Simulation summary

Q: What does GGA-PBEsol give for plutonium palladium silicide (PuPd₂Si₂) in I4/mmm, #139 (+0.8% biaxial strain in the (110) plane)?
A: The ε_zz (z normal to the (110) plane) is -1.072 %.

Q: What does r²SCAN give for D022 VAl₃ (+1% biaxial strain in the (110) plane)?
A: The ε_zz (z normal to the (110) plane) is -0.229 %.

Task: estimate the r²SCAN result for anhydrous copper nitroprusside (FeCuC₅N₆O) (-0.8% biaxial strain in the (110) plane).
Answer: ε_zz (z normal to the (110) plane) 0.248 %

Task: estimate the HSE result for RuIn₃ intermetallic in P4₂/mnm, #136 (-0.75% biaxial strain in the (110) plane).
Answer: ε_zz (z normal to the (110) plane) 0.491 %

Q: What does GGA-PBEsol give for chromium cobalt germanide (CrCo₂Ge) in P4/mmm, #123 (+1.6% biaxial strain in the (110) plane)?
A: The ε_zz (z normal to the (110) plane) is -1.874 %.

Q: What does r²SCAN give for Mg₄ZrAg₅ intermetallic in P4/mmm, #123 (-0.5% biaxial strain in the (110) plane)?
A: The ε_zz (z normal to the (110) plane) is 0.375 %.

Task: estimate the r²SCAN result for lead ruthenium tantalum oxide (Pb₂RuTaO₆) in P4/mmm, #123 (+1% biaxial strain in the (110) plane).
Answer: ε_zz (z normal to the (110) plane) -0.941 %

Q: What does r²SCAN give for PbGeTe₆ in P4/mmm, #123 (+1.6% biaxial strain in the (110) plane)?
A: The ε_zz (z normal to the (110) plane) is -2.013 %.